With rev-vdW-DF2//r²SCAN+rVV10, we obtain for the etch step CHF3(g) → CF2 (near the surface, with no covalent bond to it) + F (on 1 C) + H (on 1 C) (CHF3 breaking its C-F bond) on unterminated diamond(100) (2×1) with symmetric surface dimers (lateral cell size: 1.01 nm²) (remark: not checked against measurements; its electronic state is in doubt; other bonds change too; r2SCAN+rVV10's magnetism here may be an artefact) a barrier height ΔE‡ above the adsorbed pre-reaction complex of 1.66 eV, an energy of the transition state with respect to the infinitely separated reactants of 1.44 eV, a reverse activation energy of 2.07 eV and an overall activation barrier ΔE‡ (largest uphill difference between any state and a subsequent one) of 1.66 eV.
Calculations on an O vacancy near the interface of Si4O5N2 on Si(001) (4.7 Å into the amorphous Si4O5N2 from interface 1, total charge 0, reaction: among the atoms of Si-Si + HF, a step that breaks F-H and forms Si-H and Si-F) with HISS + transition-state theory with a kT/h prefactor (remark: one path at one site in one model; a more direct path may be much lower; the products have a lower arrangement; not checked against measurements) yield a log10(k_reverse [s⁻¹]) at 125 °C, incl. ZPE of -44.8 and a log10(k_reverse [s⁻¹]) at 400 °C, incl. ZPE of -21.0.
Calculations on a polar Pca2_1 Hf₀.₅Zr₀.₅O₂(001) slab between the Ti faces of two TiN(111) electrodes shorted together (8 cation planes thick, ordered alloy, rock-salt TiN strained to fit the film, abrupt single-domain model, polarization counted from cubic fluorite, with Sc in place of all the outermost cations and 1/2 O removed for each outermost cation at its top interface, polarized toward the top interface, planes counted from the interface that the polarization points away from) with r²SCAN+rVV10 (remark: not checked against measurements; the film became distorted at an interface) yield a mean Bader charge per cation in cation plane 1 of 2.18 e, a mean Bader charge per cation in cation plane 2 of 2.67 e, a mean Bader charge per cation in cation plane 3 of 2.67 e, a mean Bader charge per cation in cation plane 4 of 2.67 e, a mean Bader charge per cation in cation plane 5 of 2.67 e and a mean Bader charge per cation in cation plane 6 of 2.67 e.
With r²SCAN on HSE06 geometries, we obtain for substitutional Te on the O site in monoclinic HfO₂ (charge +1, spin 1/2, on the O site with 3 Hf at a mean 2.08 Å, about C1 symmetry, nucleus: O with 3 Hf at 2.09 to 2.34 Å, 2.43 Å from the atom with the most spin) (remark: this charge is never the stable one; in a test radical the isotropic part was over 25% off the all-electron value) a ¹⁷O isotropic hyperfine coupling constant of -55.1 MHz and an anisotropic part b of the ¹⁷O hyperfine interaction (A∥ = a_iso + 2b) of -22.5 MHz.
With HSE06 on r²SCAN geometries, we obtain for Ca interstitial at the 90° Shockley partial dislocation in cubic Si [Fd3̄m] (Burgers vector 1/6⟨112⟩, line along ⟨110⟩, glide plane (111), core structure: glide set, with the double-period reconstruction, one defect per 15.4 Å of line) (remark: not checked against measurements) a most stable charge state at the dislocation core with the Fermi level at mid-gap of 2 e, an equilibrium charge state q in the bulk for E_F = E_VBM + E_g/2 of 2 e, an ε(+2/+1) − E_VBM,bulk at the core of 0.88 eV and a bulk defect level (+2/+1) above E_v of 0.92 eV.
Calculations on the band of the Ga-C stretch of CH3 bonded to Ga (one mode per cell) at the reacting site after the step O-GaMe2* + H2O → O-GaMe(OH)* + CH4 (earlier: GaMe3 binds at O-H and loses Me as CH4) on amorphous InGaZnO₄ with 6.9 OH/nm² (slab model with a cell area of 1.2 nm²) with rev-vdW-DF2 (remark: one small patch, and a learned potential made the glass; the product may have lower forms) yield a d_avg of the bonds involved in the stretching mode of 1.946 Å.
With ωB97M-V//ωB97X-D3(BJ), we obtain for the gas-phase ligand exchange Cu(P(CH3)3)Cp + Al(CH3)3 → Cu(P(CH3)3)(CH3) + Al(CH3)2Cp (remark: not checked against measurements) a 298 K reaction enthalpy of 61.9 kJ/mol, a reaction Gibbs energy Δ_rG at 100 °C and 1 bar of 61.5 kJ/mol, a reaction Gibbs energy Δ_rG at 200 °C and 1 bar of 61.3 kJ/mol, a reaction Gibbs energy Δ_rG at 300 °C and 1 bar of 61.1 kJ/mol and a reaction Gibbs energy Δ_rG at 400 °C and 1 bar of 60.9 kJ/mol.
Calculations on vacant O site near the boundary between non-crystalline La₂O₃ and non-crystalline SiO₂ (layer: amorphous La₂O₃, distance from interface 1: 4.9 Å, bonded atoms: 4 La) with TASK (remark: one site in one model; the glass itself may hold the carrier; includes a wider rearrangement of the stack; the carrier is trapped on other atoms nearby; not converged with the cell's size; the same calculation in HSE06 missed its lab check) yield a defect level (0/-1) above E_V of a-La₂O₃ of 4.14 eV and a defect level (-1/-2) above E_V of a-La₂O₃ of 4.32 eV.
Calculations on antipolar Pbca-Hf₀.₅Zr₀.₅O₂ with 6.25% of the host cations replaced by holmium and 1.56% of the oxygen sites left vacant to compensate (zero stress, one Hf₁₅Zr₁₅Ho₂O₆₃ special quasirandom structure (SQS)) with r²SCAN+rVV10 yield an average Bader charge per Ho atom of 2.19 e, an average Bader charge per Hf atom of 2.73 e, an average Bader charge per Zr atom of 2.69 e and an average Bader charge per O atom of -1.36 e.
Calculations on HF on the mixed cobalt/silicon-terminated CoSi₂ (110) surface with detailed balance with unit sticking on rev-vdW-DF2 (remark: this method missed its lab check on binding energies) yield a log₁₀ of the desorption rate coefficient in s⁻¹ at 200 °C of 11.7, a log₁₀ of the desorption rate coefficient in s⁻¹ at 300 °C of 12.0 and a log₁₀ of the desorption rate coefficient in s⁻¹ at 400 °C of 12.2.
Calculations on the surface step Rh(acac)3* → Rh(acac)2* + acac* on a slab of Rh(211) carrying 5.6 preadsorbed NH per nm² (1.78 nm² cell, acac: acetylacetonate) with optB88-vdW//rev-vdW-DF2 (remark: the same calculation in rev-vdW-DF2 missed its lab check on clean surfaces' barriers; any barrier to entering the layer is left out; DFT didn't follow the whole path) yield a transition-state energy referenced to the vapour-phase reactant of -0.40 eV.
With r²SCAN with a full core hole, we obtain for an O atom (neighbours Ga at 1.91 Å (which has 5 O), In at 2.07 Å (5 O), In at 2.17 Å (5 O); 2.17 Å from the defect) at an O vacancy (charge 0; the missing O was bonded to 3 In and 1 Ga; nearest metals In at 1.8 Å, In at 2.0 Å, Ga at 2.1 Å, In at 2.7 Å and Ga at 3.7 Å) in amorphous ternary oxide containing indium and gallium in a mole ratio of 3 to 1 (spectral broadening 1 eV, measured ZnO peak used as the energy calibration standard) (remark: not checked against measurements; a learned potential made the glass; it may ionize in a larger cell) an O K-edge absorption intensity at the top of peak 1 of 4 (as a cross section) of 0.82 Mb, an O K-edge XANES peak height (absolute cross section, 2nd of 4 peaks) of 0.77 Mb, an O K-edge NEXAFS cross section at the 3rd of 4 maxima of 0.73 Mb and an O K-edge XAS intensity at the top of peak 4 of 4 (as a cross section) of 0.28 Mb.
With HSE06 hybrid DFT, we obtain for a pair made of substitutional Al and substitutional N in Ge-I (global-minimum configuration found for each charge state) (remark: it may have changed its form) a change in defect formation energy at -2% biaxial strain in the (001) plane, most favorable orientation, charge state -2, Fermi level at the VBM of -632 meV.
With ωB97M-V//ωB97X-D3(BJ), we obtain for gaseous Mn(CO)(NCMe) (name: (acetonitrile)(carbonyl)manganese) (remark: not checked against measurements; spin-contaminated) an adiabatic ionization energy (AIE) including structural rearrangement of the cation of 5.32 eV.
Calculations on a pair made of substitutional F on the O site and substitutional Sr on the Hf site in ordered Hf₀.₅Zr₀.₅O₂ [Pc] (polar orthorhombic phase, Hf and Zr in alternate (001) planes, charge -1, on the O site with 2 Hf at 2.04 to 2.13 Å and 1 Zr at 2.17 Å, atom: Zr with 6 O at 2.03 to 2.32 Å and 1 F at 2.15 Å, 2.1 Å from the defect) with PBEsol ΔSCF on r²SCAN geometries (remark: such values missed their lab check, which had only other elements) yield an E_B(Zr 3d) − E_B(Zr 3d, perfect crystal) of 0.00 eV.
With r²SCAN molecular dynamics, we obtain for the recoil ejection of MgF4 from the surface of initially bare MgO(100), then modified (O replaced by 2 F: 8.5 per nm²) (kick along the outward normal to the group MgF4 as a whole with ligands that it shared with its neighbours, which has 1 Mg-O and 6 F-Mg bonds to the surface and whose Mg is outermost, 1.41 nm² cell at 0 K) (remark: not checked against measurements; the threshold for a recoil of one of its atoms alone could be quite different) a threshold energy for recoil ejection of Mg in the form of MgF₂ of 10.9 eV.
Calculations on the gas-phase reaction Ru(cyclo[CHCHCHCHN])(EtCp) + Si(CH3)(OSiH3)3 → Ru(cyclo[CHCHCHCHN])(CH3) + Si(OSiH3)3(cyclo[C(CH2CH3)CHCHCHCH]) (second reactant: a molecular model of a methyl; surface modeled: a low-k organosilicate) with r²SCAN-D4//ωB97X-D3(BJ) (remark: not checked against measurements) yield a TS enthalpy at 298 K relative to separated reactants (singlet pathway, step 1 of 2) of 232.4 kJ/mol.
With r²SCAN+rVV10, we obtain for a bilayer of MoSiGeN4 (N-Ge-N-Mo-N-Si-N from the bottom) on WSi2N4 with its upper layer shifted 1/6 of the cell's long diagonal from AbBcBbA AcCbCcA stacking (sites lettered from the bottom, anions in capitals, strained to a common lattice, AbBcBbA BaAcAaB is at 1/3) (remark: not checked against measurements) an energy above the AbBcBbA BaAcAaB stacking of 55.05 meV per unit cell, an interlayer distance between facing atomic planes of 3.154 Å and an out-of-plane potential difference (top minus bottom, in vacuum) of 578.4 mV.
With r²SCAN on HSE06 geometries, we obtain for a pair made of substitutional F on the O site and an O-site vacancy in α-quartz GeO₂ (charge 0, spin 1/2, about C1 symmetry, nucleus: O with 2 Ge at 1.73 to 1.79 Å, 1.79 Å from the atom with the most spin) (remark: this charge is never the stable one) a C_Q(¹⁷O) of -7.51 MHz and a spin density integrated over the atom's Voronoi cell of 0.056 electrons.
With DFT (PBEsol), we obtain for RP Sr₄Hf₃O₁₀ ((001) epilayer, biaxial strain 0%, SG P21/c, ideal R-P axes, a ≤ b) (remark: the same calculation in r2SCAN+rVV10 missed its lab check; the Ruddlesden-Popper cell can't hold tilts that may lower it; r2SCAN+rVV10 missed a lab check of how strain shifts anatase's soft mode) a soft phonon frequency for polarization along a of 120 cm^-1, an ω_soft (E ∥ b) of 120 cm^-1, a frequency of the c-polarised soft phonon of 143 cm^-1, a soft-mode share of the a-axis lattice permittivity of 0.17, a proportion of the ionic dielectric response along b arising from the soft phonon of 0.17 and a proportion of the ionic dielectric response along c arising from the soft phonon of 0.17.
Calculations on the gas-phase addition pathway from RuOF₄ + N₂H₄ to Ru(NH₂NH)(OH)F₄ with ωB97M-V//ωB97X-D3(BJ) (remark: not checked against measurements; spin-contaminated) yield a ΔH‡(298 K) relative to separated reactants on the singlet surface of 7.1 kJ/mol.
With G0W0@ωB97X-D3(BJ)//ωB97X-D3(BJ), we obtain for gaseous HCOF (name: formyl fluoride) an ionisation energy of occupied level 1, counted from the highest, degenerate levels grouped of 12.8 eV, an ionisation energy of occupied level 2, counted from the highest, degenerate levels grouped of 14.6 eV, an ionisation energy of occupied level 3, counted from the highest, degenerate levels grouped of 15.6 eV, an ionisation energy of occupied level 4, counted from the highest, degenerate levels grouped of 17.8 eV, an ionisation energy of occupied level 5, counted from the highest, degenerate levels grouped of 17.9 eV and an ionisation energy of occupied level 6, counted from the highest, degenerate levels grouped of 19.8 eV.
With r²SCAN+rVV10, we obtain for the band of the symmetric C-H stretch of CH3 bonded to N (4 modes per cell) at the reacting site after the step O-SiMe3* + SiH(NMe2)3 → O-SiH(NMe2)2* + SiMe3(NMe2) (earlier: SiMe3(NMe2) binds at O-H and loses NMe2 as HNMe2) on OH-terminated α-cristobalite SiO₂(101) with 4.9 single Si-OH groups per nm² (slab model with a cell area of 1.6 nm²) (remark: such values missed their lab check in r2SCAN+rVV10; the product may have lower forms) an intensity-weighted ⟨ν̃_harm⟩ of 2968 cm^-1, an anharmonic frequency (Morse estimate) of 2836 cm^-1 and a harmonic wavenumber after deuteration (H → D) of 2132 cm^-1.
With r2SCAN meta-GGA, we obtain for GB diffusion of N in the Σ5 (210)[001] symmetric tilt GB of fcc Au (remark: this method missed its lab check; may depend on the cell's width) a sum of migration energy along [12̄0] and any defect formation energy of 0.52 eV, an activation energy in the easiest direction minus the bulk value of -0.21 eV and a Q_gb − Q_v + E_seg (minimum over directions, E_seg < 0 for segregation) of -0.80 eV.
Calculations on an interstitial B atom in cubic Ta [Im3̄m] (B at its preferred site, with 6 Ta in its coordination shell) with r2SCAN meta-GGA yield a q_Bader(B) of -1.68 e and a boron atomic volume V from Bader partitioning of 11.1 Å^3.
With PBE0-D3(BJ) on a saddle from the learned potential OrbMol-v2, we obtain for the gas-phase ligand exchange Ir(Me-amd)(CO)2 + AlH3 → IrH(CO)2 + AlH2(Me-amd) (Me-amd: N,N'-dimethylacetamidinate) (remark: not checked against measurements; DFT didn't confirm this saddle) a saddle-point electronic energy relative to the reactant asymptote on the singlet PES (step 2 of 2) of -222.8 kJ/mol.
With RPBE//rev-vdW-DF2, we obtain for the reaction Al(Me-amd)I2* → AlI2* + Me-amd* on Al/Cu-terminated η2-CuAl(001) (axes b < c < a) (Me-amd: N,N'-dimethylacetamidinate) a forward activation barrier from the adsorbed reactant of 0.22 eV and a transition-state energy referenced to the vapour-phase reactant of -0.44 eV.
Calculations on a surface Al atom (bonded to 3 N, and to I of the adsorbate; level with the adsorbate-free surface's top heavy atom) beside intact adsorbed SiH2I2 on bare, unpassivated (101̄0) AlN (adsorption density 1.08 nm⁻²) with HSE06 ΔSCF on r²SCAN+rVV10 geometries (remark: its lab check passed, but had no case like this; its calibration, in a metal, may not carry over; at best metastable, as a reacted form is lower) yield an Al 2p3/2 core ionization energy (relative to the vacuum level of the surface with no adsorbate, calibrated using one experimental peak) of 77.87 eV.
Calculations on C-substituted GaAlAs₂ (P-4m2, 3.12% of Al atoms replaced, dopant density 3.4×10²⁰ cm⁻³) (ordered-alloy model without spin-orbit coupling, periodic arrangement of neutral dopant atoms, undoped bulk r2SCAN cell dimensions) with LAK on r²SCAN geometries (remark: not checked against measurements) yield an energy of the zone-centre electron valley measured from the conduction-band edge, without doping of 0.144 eV, a change in Γ-valley energy upon doping, measured from the conduction band edge of 0.088 eV, a separation above the conduction band edge of the valley at 0.94 of the way from Γ to M, undoped host of 0.248 eV and a change in the conduction valley energy at 0.94 of the Γ→M path relative to the band edge due to doping of 0.036 eV.
Calculations on tetragonal (P42/nmc) Hf0.5Zr0.5O2 with Ho on 12.5% of the cation sites and compensating vacancies on 3.12% of the O sites (stress-free, one quasi-random Hf14Zr14Ho4O62 cell) with r²SCAN+rVV10 (remark: this method missed its lab check) yield a mean strain-clamped static permittivity, electronic plus ionic of 32.9, a smallest principal component of the clamped static dielectric tensor of 24.5, an intermediate principal static dielectric constant at constant strain of 34.5 and a largest principal static ε_r at constant strain of 39.8.
Calculations on Ru(cymene)(chd) adsorbed on Ru(10-15) precovered with 5.9 NH per nm² (1.69 nm² cell, chd: 1,3-cyclohexadiene, cymene: p-cymene) with rev-vdW-DF2 (remark: the layer rearranges into a higher form than its reference, and a lower one may exist; an adsorbate's ring lies on the surface, and has nearly left its metal; an adsorbed state may be short-lived; the search may have missed a lower arrangement of the layer) yield a shortest adsorbate-surface Ru-Ru bond length of 2.48 Å, a smallest bond length between C of the adsorbate and Ru of the surface of 2.13 Å, a max. C-C bond length (adsorbate) of 1.54 Å and a max. Ru-C bond length (adsorbate) of 2.31 Å.
With LAK on r²SCAN geometries, we obtain for an In atom (bonded to 5 O at 2.11 to 2.19 Å) in amorphous In-Zn oxide (In:Zn = 1:2) (defect-free, quenched sample 7) (remark: such values missed their lab check, which had only other elements; a learned potential made the glass) a ¹¹⁵In nuclear quadrupole coupling constant (C_Q) of 164 MHz.